Calculated properties

formula & system & functional & remark & thermochemical threshold energy at 0 K [eV] \\
\hline
the gas-phase dissociative electron attachment e⁻ + Si(OMe)2 → Si(OMe) + OCH3⁻ & - & CCSD(T)//ωB97X-D3(BJ) & not checked against measurements & 3.29 \\
gas-phase ion-pair dissociation e⁻ + TiF4(OH2) → TiF3(OH2)⁺ + F⁻ + e⁻ & - & PBE0-D3(BJ)//ωB97X-D3(BJ) & not checked against measurements & 9.60 \\
gas-phase dissociative electron attachment e⁻ + BiPh3 → BiPh2⁻ + Ph & - & ωB97M-V//ωB97X-D3(BJ) & not checked against measurements & 1.21 \\
LaBr2⁺ + Br + 2e⁻ channel in electron ionization of gaseous LaBr3 & - & ωB97M-V//ωB97X-D3(BJ) & not checked against measurements & 10.58 \\
gas-phase dissociative ionization e⁻ + MgCpBr → MgCp + Br⁺ + 2 e⁻ & - & r2SCAN-D4//ωB97X-D3(BJ) & not checked against measurements & 16.07 \\
gas-phase dissociative electron attachment e⁻ + IrCp(CNMe) → IrCp + CNMe⁻ (as loosely held pieces) & CNMe: methyl isocyanide & B2GP-PLYP-D3(BJ)//ωB97X-D3(BJ) & not checked against measurements; a ground state's spin is unsure & 3.27 \\
gas-phase dissociative ionization e⁻ + HfCp2Me2 → HfCpMe2 + Cp⁺ + 2 e⁻ & - & B2GP-PLYP-D3(BJ)//ωB97X-D3(BJ) & not checked against measurements & 12.87 \\
the gas-phase ion-pair formation e⁻ + Nb(O)H → NbO⁺ + H⁻ + e⁻ & - & CCSD(T)//ωB97X-D3(BJ) & not checked against measurements; some of this molecule's thresholds have a large triples correction & 9.16 \\
dissociative electron attachment to gas-phase AlFBr2 yielding F⁻ and AlBr2 & - & r2SCAN-D4//ωB97X-D3(BJ) & not checked against measurements & 3.10 \\
the gas-phase ion-pair formation e⁻ + CH2=C=CH2 → CH2C≡CH⁺ + H⁻ + e⁻ & parent molecule: allene & PBE0-D3(BJ)//ωB97X-D3(BJ) & not checked against measurements & 11.96 \\
gas-phase dissociative ionization e⁻ + HfCl(NMe2)2 → Hf(NMe2)2⁺ + Cl + 2 e⁻ & - & r2SCAN-D4//ωB97X-D3(BJ) & not checked against measurements & 11.04 \\
the gas-phase dissociative electron attachment e⁻ + PCl2(NEtMe) → PCl2 + NEtMe⁻ & - & PBE0-D3(BJ)//ωB97X-D3(BJ) & not checked against measurements & 2.44 \\